DFT results

1. Hf adatom on a free-standing GaSe monolayer containing a single top-layer Se vacancy, adsorption from the upper side, 63 sheet atoms per supercell: r2SCAN+rVV10 HOMO level, with the atom-side vacuum level as zero -5.13 eV, lowest unoccupied molecular orbital (LUMO) energy with respect to the vacuum on the atom's side of the sheet -3.87 eV
2. single Cs atom on suspended h-BN monolayer with a tetravacancy centred on one N whose 6 edge atoms are each terminated by one H, adsorption minimum, periodically repeated 74-atom sheet: r2SCAN+rVV10 HOMO level, with the atom-side vacuum level as zero -2.32 eV, lowest unoccupied molecular orbital (LUMO) energy with respect to the vacuum on the atom's side of the sheet -1.53 eV
3. one Pb atom on free-standing monolayer 1H-MoTe2 with one Te vacancy in the upper face, where it lands from above, in a periodic sheet of 62 atoms: HSE06+rVV10 on r2SCAN+rVV10 geometries HOMO level, with the atom-side vacuum level as zero -5.29 eV, lowest unoccupied molecular orbital (LUMO) energy with respect to the vacuum on the atom's side of the sheet -4.26 eV